First-principles data

the lanthanum palladium zinc germanide LaPdZnGe2 (space group I-4m2) was studied in DFT-HSE06, where its elastic constant C33 equals 164.9 GPa, its elastic constant C44 equals 60.33 GPa, its Poisson's ratio (Hill average) equals 0.274, its longitudinal speed of sound in a polycrystal equals 4.654 km/s, its transverse speed of sound in a polycrystal equals 2.598 km/s and its elastic Debye temperature equals 320.8 K.
Within MS-B86bl, Na2ScSbTe4 (space group P2/m) is found to have a hole mass (harmonic mean over directions) of 0.286 m_e.
Within DFT-r2SCAN, the francium cesium hydride Fr2CsH3 (space group I4/mmm) is found to have a calculated smallest direct gap of 2.404 eV.
the cesium lithium iridium chloride Cs2LiIrCl6 (space group Fm-3m) was studied in DFT (LDA), where its mean electron mass equals 0.75 electron masses.
Bi6WO12 (space group R-3) was studied in DFT-r2SCAN, where its hole mass (harmonic mean over directions) equals 1.054 m_e.
Within DFT (LDA), In2Al5P4As3 (space group R3m) is found to have an energy of formation of -0.44 eV per atom.
Cs3KAu2AsP (space group Pm) (under biaxial strain of +1% in the (001) plane) was studied in DFT-r2SCAN, where its energy relative to the unstrained cell equals 0.359 meV/atom and its mean in-plane stress, positive in tension equals 0.163 GPa.
the calcium aluminum sulfide CaAl2S4 (space group P-42m) was studied in DFT-HSE06, where its volume equals 25.0 Å³ per atom.
MgZn6O7 (space group R3m) was studied in DFT-PBEsol (remark: doubtful), where its static permittivity equals 9.7.
the tantalum molybdenum tungsten nitride Ta2MoWN4 (space group Amm2) was studied in DFT-r2SCAN, where its calculated band gap equals 0.00 eV.
HfSSe (space group P3m1) was studied in rMGGAC, where its calculated smallest direct gap equals 1.638 eV.
the lutetium scandium gold oxide LuScAu2O6 (space group P2/m) (under biaxial strain of +1.5% in the (100) plane) was studied in PET-MAD-S 1.6 (machine-learned potential), where its lowest optical phonon at the zone centre (negative if imaginary) equals 64.67 cm⁻¹.
Sb3GaSe2S2Te2 (space group Cm) was studied in r²SCAN+D3(BJ), where its energy of formation equals -0.31 eV per atom.
the copper scandium chloride CuScCl4 (space group I-4) was studied in DFT-r2SCAN, where its volume equals 26.8 Å³ per atom.
the Al-Cu compound AlCu (space group P6/mmm) ([1-100] axis strained uniaxially by +2.4%) was studied in EAM (force field), where its lowest optical phonon at the zone centre (negative if imaginary) equals 87.01 cm⁻¹.
the lanthanum titanium silicide LaTiSi (space group P4/nmm) was studied in DFT-PBEsol, where its volume equals 21.7 Å³ per atom.
the Hf-Cu-Pd-Zn compound HfCuPd3Zn (space group R3m) (lattice fixed to that of HfMn3CuZn) was studied in DFT-PBEsol, where its lowest optical phonon at the zone centre (negative if imaginary) equals -132.7 cm⁻¹.
Ba2HgS2Br2 (space group C2/m) was studied in DFT-PBEsol, where its mean electron mass equals 0.51 electron masses.
Within DFT-r2SCAN, the magnesium cadmium zinc sulfide MgCdZn3S5 (space group R3m) (under biaxial strain of -2% in the (0001) plane) is found to have a lowest optical phonon at the zone centre (negative if imaginary) of 32.77 cm⁻¹, a mean electronic relative permittivity of 5.096, a long-wavelength refractive index (mean over directions) of 2.257 and a birefringence (extraordinary less ordinary index) of 0.024.
CrSnO2 (space group P63/mmc) (+0.75% biaxial strain in the (11-20) plane) was studied in DFT-PBEsol, where its largest spin moment on one atom equals 2.553 μB, its energy relative to the unstrained cell equals 1.184 meV/atom and its mean in-plane stress, positive in tension equals 1.994 GPa.
Within DFT-PBEsol, BaCaAs2 (space group P-6m2) is found to have an elastic constant C44 of 28.76 GPa, a Poisson's ratio (Hill average) of 0.266, a longitudinal speed of sound in a polycrystal of 4.107 km/s, a transverse speed of sound in a polycrystal of 2.320 km/s and an elastic Debye temperature of 245.9 K.
the yttrium hafnium zirconium phosphide Y4HfZrP6 (space group Cmmm) was studied in PET-OMat-S (machine-learned potential), where its energy of formation equals -1.52 eV per atom.
Within MS2, WC-type HfS (under biaxial strain of -2.4% in the (11-20) plane) is found to have a volume of 16.5 Å³ per atom.
the rubidium yttrium indium bromide RbYIn2Br6 (space group R3) (lattice fixed to that of RbYIn2Cl6) was studied in DFT-PBEsol (remark: without LO-TO splitting), where its top optical phonon equals 198 cm⁻¹.